DFT results

[DFT (PBEsol)] Cs2PuO2Cl4 (C2/m), (001) surface, 11.8 Å film: electron affinity (EA) = 5.39 eV
[DFT (PBEsol)] monoclinic Zn2Sn2PBiSb2 (C2): crystal density = 6.046 g/cm³, ⟨dNN⟩ = 2.517 Å, cell parameter a = 13.72 Å, b-axis length = 6.167 Å, c = 6.171 Å, interaxial angle β in the conventional cell = 116.4 deg
[DFT (PBEsol)] tetragonal NbTi8 (I4/mmm), (001) face, film thickness 8.0 Å: surface energy per unit area = 1.84 J m-2
[DFT (r2SCAN)] cubic AlZnY2 (Fm-3m), (110) face, film thickness 12.6 Å: surface energy per unit area = 1.22 J m-2
[GAM] Mg5Rh6Sn (C2/m), neutral C interstitial, 36-atom cell, from the pure elements (remark: doubtful: it includes the strain energy of another functional's geometry): defect formation energy = 3.04 eV
[vdW-DF2] Ca4Pd2N (I4/mmm), (100) surface, 11.7 Å film (remark: doubtful: it includes the strain energy of another functional's geometry): surface energy per unit area = 0.59 J m-2
[DFT (r2SCAN)] cubic InZnCaBa (F-43m), Hf_Ca, substituted fraction x = 1/8 (remark: doubtful): electronic DOS in a window of about ±0.4 eV centered on the Fermi energy = 0.639 states/eV per atom
[WC] tetragonal BiBaLi (P4/nmm): hole effective mass (harmonic mean over directions) = 0.149 m_e
[DFT-LDA] rhombohedral PtSnTiS6 (R3), isolated sheet, 4 layers thick: cleavage energy = 0.29 J m-2
[r2SCAN+rVV10] ZnLiCl3, Vac_Cl^0 (4-fold site) in a sheet, simulation box of 40 atoms: total spin moment ms of the cell = 1 μB, maximum local spin moment = 0.218 μB
[hybrid DFT (HSE06)] rhombohedral Sn2Sr3GeF18 (R32): V/N = 16.9 Å³/atom
[PET-OMAD-S (machine-learned potential)] cubic InAg2Zr (Fm-3m), (110) face, film thickness 7.1 Å: surface energy per unit area = 1.19 J m-2